DFT-r2SCAN run on CePt in Cmcm, no. 63 finished: resistivity times mean free path along worst axis = 12.9 ×10⁻¹⁶ Ω m², spin polarisation of current = -33 %
r2SCAN+rVV10 run on Rb2Cd3Br8 in C2/m, no. 12 finished: electron mass (along b) = 0.35 m_e, electron mass (along c) = 0.40 m_e, electron mass (normal to the bc plane) = 0.44 m_e